Sc2Al3BN6 [Cm, No. 8] by PBEsol → m_e* 1.27 m0
AlGa3N4 [P3m1, No. 156], uniaxial ε_[11-20] = -2.25%, ε_⊥ = 0 by AM05 → m_e* 0.21 m0
Si5Ge7N16 [P1, No. 1] by revPBE → m_e* 0.45 m0
Cd3CoS4 [Amm2, No. 38] by PBE (remark: doubtful) → m_e* 2.73 m0
RbLiTa2O6 [Fm-3m, No. 225] by AM05 → m_e* 0.38 m0
BaSrHf2O6 [P4/mmm, No. 123], -1% [010] uniaxial strain by r2SCAN → m_e* 0.48 m0
Sn5Zn2O7 [C2/m] by r2SCAN → m_e* 0.34 m0
TiGe3O8 [Immm, No. 71] by PBEsol (remark: doubtful) → m_e* 1.13 m0
marcasite-type RuP2 [Pnnm], +2% uniaxial strain along [100] by LDA → m_e* 0.60 m0
aluminium niobate (AlNbO4) [P-4m2, No. 115] by PBEsol (remark: doubtful) → m_e* 0.70 m0
Cu3In2AlO6 [C2/m], +1.5% biaxial strain in the (010) plane by PBEsol → m_e* 0.50 m0
HfSiC2 [P3m1] by LDA → m_e* 0.59 m0
Sb2Ge2Se2S3 [P3m1] by r2SCAN+rVV10 → m_e* 0.19 m0
demicheleite-(Cl) (bismuth sulfide chloride) [Pnma, No. 62], at 3 gigapascals by r2SCAN+D3(BJ) → m_e* 0.82 m0
B2NP [P-6m2], at 2 GPa by r2SCAN+D3(BJ) → m_e* 0.12 m0
SnSi2C3 [I-4m2, No. 119], ε_biax = -1.2% in the (001) plane by SCAN → m_e* 0.29 m0
WMoO6 [Pmn2_1, No. 31], ε_biax = -1% in the (010) plane by r2SCAN+rVV10 → m_e* 0.72 m0
MgZnW2O8 [P2], -2.4% uniaxial strain along [001] by PBE → m_e* 1.48 m0
YSc3InN5 [Cm, No. 8], ε_biax = -1.5% in the (010) plane by PBE → m_e* 0.39 m0
BaCaSn2O6 [Amm2, No. 38] by r2SCAN → m_e* 0.22 m0
YSc2GaN4 [C2/m, No. 12] by LDA → m_e* 0.30 m0
marcasite-type ruthenium diarsenide, +1.5% [010] uniaxial strain by PBE+SOC → m_e* 0.85 m0
ScPb2SbO6 [Imm2, No. 44] by PBE → m_e* 0.38 m0
Cd2BeSSe2 [I-4m2, No. 119] by PBE → m_e* 0.14 m0
lead monoxide (PbO), 2D form, +1.2% in-plane uniaxial strain perpendicular to the shortest lattice vector by r2SCAN → m_e* 0.43 m0
Zn2GaAl3O8 [Cm, No. 8] by LDA → m_e* 0.32 m0
Hf4S7Se [P3m1, No. 156] by PBEsol → m_e* 0.53 m0
WMoS2Se2 [Pm, No. 6] by PBE (remark: doubtful) → m_e* 0.57 m0
Sc4GaN5 [Immm, No. 71] by PBEsol → m_e* 0.27 m0
CdZnSe2 [Cm, No. 8], ε_biax = -1.6% in the (001) plane by PBEsol → m_e* 0.07 m0
GeSi2N4 [Cc, No. 9] by PBEsol → m_e* 0.51 m0
MoW3Te8 [Imm2, No. 44], -0.75% [001] uniaxial strain by rev-vdW-DF2 (remark: doubtful: the k-points may have missed a band edge, or a crossing of bands) → m_e* 0.44 m0